Simulation summary

Task: estimate the r2SCAN+U result for BiCuNpO6 (Cc).
Answer: occupation n_6d per Np atom 1.7, normalized first moment of the occupied Np 6d projected density of states about the VBM -4.28 eV, occupation n_5f per Np atom 3.5, normalized first moment of the occupied Np 5f projected density of states about the VBM -2.65 eV, occupation n_2p per O atom 4.7 and normalized first moment of the occupied O 2p projected density of states about the VBM -2.99 eV

Task: estimate the r2SCAN result for NiSnOS (P-1, triclinic).
Answer: maximum spin moment within an atomic sphere 1.29 μ_B

Task: estimate the HSE06 result for Ni2ScTe3 (P2_1/m, monoclinic).
Answer: largest unsigned sphere-projected magnetic moment among nickel sites 1.03 μ_B

Task: estimate the r2SCAN result for CdHCl (P2_1/c, monoclinic).
Answer: electron effective mass along b 0.28 m0, electron effective mass at 11° from the normal to the ab plane 0.41 m0 and effective electron mass at 11° to the a direction 0.42 m0

Q: What does r2SCAN shifted to the HSE06 gap give for NaRu(PO4)2 (R-3, rhombohedral)?
A: The refractive index n (λ → ∞) is 2.14, the optical dielectric constant is 4.60, the n(589 nm) is 2.63, the birefringence Δn at long wavelengths is 0.025, the Δn at 589 nm is 0.379 and the direct absorption edge (α = 1 μm⁻¹) is 2.12 eV.

Q: What does r2SCAN give for Mg2RuGa (P6_3/mmc, hexagonal)?
A: The B_0 is 92 GPa.

Task: estimate the r2SCAN+rVV10 result for BaLaAuS3 (Pnma).
Answer: B_0 54 GPa

Q: What does r2SCAN give for FeS2 (C2/m, monoclinic)?
A: The S–S nearest-neighbor distance is 2.18 Å and the distance between the nearest iron and sulfur atoms is 2.19 Å.